Calculated properties

* tetragonal Gd2Au2Sn [P4/mbm]: r2SCAN Gd-5d N(EF) per eV per Gd atom 0.51, Gd-4f N(EF) per eV per Gd atom 0.043, Au-5d N(EF) per eV per Au atom 0.040, Sn-5s N(EF) per eV per Sn atom 0.035, Sn-5p N(EF) per eV per Sn atom 0.29